DFT results

* Hf-Pt compound HfPt3 (space group P6_3/mmc), (10-13) surface plane: r2SCAN meta-GGA surface energy 2.10 J m⁻²